Computed values

* B2 OsAl(110) slab, 12.7 Å film: DFT-HSE06 calculated band gap 0.00 eV [experiment: bulk OsAl (Pm-3m): band gap = 0 eV (a metal, no gap)]
* La3SbO3 [C2/m], point defect Ge_Sb, 25% Ge: DFT (LDA) (remark: doubtful) calculated largest spacing between adjacent energy levels near the Fermi level 0.246 eV
* Ca2AuO2Cl [R-3m]: HISS elastic constant C44 19.28 GPa, isotropic Poisson ratio (VRH) 0.329, polycrystalline P-wave velocity 4.455 km/s, polycrystalline transverse sound velocity 2.248 km/s, Debye temperature derived from elastic moduli 282.0 K
* IrAsTe [Pca21]: DFT-PBEsol direction-averaged hole mass m_h (harmonic mean) 0.336 m_e, G_VRH 96.50 GPa, VRH-averaged elastic modulus E 240.2 GPa, isotropic Poisson ratio (VRH) 0.244, polycrystalline P-wave velocity 5.054 km/s
* Ce3SnS8 [Pm-3m]: MS1 calculated band gap 0.00 eV
* TiSn2Pt2Se10 [C2/m], 2D sheet, 1 layer: rev-vdW-DF2 electron affinity χ 5.40 eV
* AlNbC2(11-20) slab [R-3m], 6.2 Å film: WC calculated band gap 0.00 eV
* SrRuP2O8 [C2/m], point defect As_P, 1 in 6: SCAN0 calculated occupied-unoccupied gap 3.293 eV, total magnetic moment per cell 6 μB, maximum atom-resolved spin moment 1.613 μB
* Y2HfRh2 [P4/mbm], point defect Vac_Rh^{0}, 30-atom cell, from the pure elements: AM05 (remark: doubtful: it includes the strain energy of another functional's geometry) E_f 2.31 eV
* orthorhombic MnAl6, point defect Pd_Mn, 1 in 6: DFT-HSE06 density of electronic states g(E) within roughly 0.4 eV on either side of the Fermi level 0.225 states/eV per atom
* ordered In0.5Al0.5O [R-3m], point defect Si_Al, 1 in 7: DFT-HSE06 (remark: doubtful: it includes the strain energy of another functional's geometry) substitutional energy 1.41 eV
* copper(II) niobate [P-1]: PBEsol+DMFT (remark: not the ground state) maximum dynamically screened moment of a d shell in the paramagnetic state 0.860 μB, instantaneous d-shell moment (maximum over sites) 0.948 μB
* SrFe2P4 [I4/mmm], neutral P-on-Fe antisite, 28-atom cell: DFT-r2SCAN mean radial shift ⟨Δr⟩ of the defect's first neighbours (negative if inward) 0.186 Å, largest displacement magnitude among host-lattice atoms 0.360 Å
* MgIn2 [I4/mmm], Ag substituting for Mg, 1 in 9: DFT-PBEsol density of electronic states g(E) within roughly 0.4 eV on either side of the Fermi level 0.434 states/eV per atom
* SrBiO3 [R3]: MACE-MPA-0+D3(BJ) (machine-learned potential) elastic constant C44 37.17 GPa, isotropic Poisson ratio (VRH) 0.323, polycrystalline P-wave velocity 4.371 km/s, polycrystalline transverse sound velocity 2.234 km/s, Debye temperature derived from elastic moduli 292.2 K
* HfSn4S9Se, point defect Vac_S^{0} (site 9 of 9) in a sheet, 30-atom cell: MVS electron affinity χ 5.08 eV
* PtNb2S6 [C2/m]: TM (remark: doubtful: it includes the strain energy of another functional's geometry) enthalpy of formation -0.95 eV per atom
* Ti2InS [R-3m], Br substituting for S, 14.3% Br: MS0 density of electronic states g(E) within roughly 0.4 eV on either side of the Fermi level 0.823 states/eV per atom
* Mg5VO6 [C2/m], point defect Va_Mg^{0} (site 1 of 3), 36-atom cell: DFT-HSE06 calculated largest spacing between adjacent energy levels near the Fermi level 1.539 eV, calculated occupied-unoccupied gap 0.097 eV, total magnetic moment per cell 7 μB, maximum atom-resolved spin moment 2.027 μB
* ordered LaP0.2As0.8(010) slab [Immm], 9.1 Å film: HISS calculated band gap 0.35 eV
* SbAs2Se6 [C2/c]: DFT-PBEsol (remark: without LO-TO splitting) highest Γ-point phonon frequency 233 cm⁻¹
* Hf3Co2Cu [P4/mmm]: PBEsol+DMFT maximum dynamically screened moment of a d shell in the paramagnetic state 0.364 μB, instantaneous d-shell moment (maximum over sites) 1.470 μB
* Ag2HPS4 [P1], As substituting for P, 1 in 4: DFT-HSE06 calculated largest spacing between adjacent energy levels near the Fermi level 2.395 eV, calculated occupied-unoccupied gap 2.395 eV
* Mg4PdAu2 [R-3m]: PET-OMAD-S (machine-learned potential) elastic constant C44 31.93 GPa, isotropic Poisson ratio (VRH) 0.309, polycrystalline P-wave velocity 3.859 km/s, polycrystalline transverse sound velocity 2.027 km/s, Debye temperature derived from elastic moduli 255.8 K
* Y3GeTe2 [Immm], neutral Y vacancy (site 1 of 2), 30-atom cell: SOGGA density of electronic states g(E) within roughly 0.4 eV on either side of the Fermi level 0.244 states/eV per atom
* Sr3Pt4Ge2 [C2/m], point defect La_Sr (12-fold site), 1 in 9: mBEEF (remark: doubtful: it includes the strain energy of another functional's geometry) substitutional energy -0.79 eV
* 24R-SiC [R3m], Zn substituting for Si (site 1 of 8), 12.5% Zn: SCAN calculated occupied-unoccupied gap 0.000 eV
* trinickel carbide [P6_322]: DFT-HSE06 density of electronic states g(E) within roughly 0.2 eV on either side of the Fermi level 0.387 states/eV per atom
* CdZn2Se3 [I-4m2], point defect Vac_Zn^{0}, 30-atom cell, from the pure elements: DFT-r2SCAN E_f 3.80 eV
* Hf4AuZnN2 [P-6m2]: DFT-PBEsol elastic constant C33 284.6 GPa, elastic constant C44 67.17 GPa, isotropic Poisson ratio (VRH) 0.293, polycrystalline P-wave velocity 4.531 km/s, polycrystalline transverse sound velocity 2.453 km/s, Debye temperature derived from elastic moduli 327.6 K
* dititanium trisulfide [R-3], point defect Cl_S, 1 in 18: DFT (LDA) (remark: doubtful: it includes the strain energy of another functional's geometry) substitutional energy -0.04 eV
* IrPdSi2(010) slab [Pmc2_1], 6.1 Å film: DFT-PBEsol density of electronic states g(E) within roughly 0.2 eV on either side of the Fermi level 0.315 states/eV per atom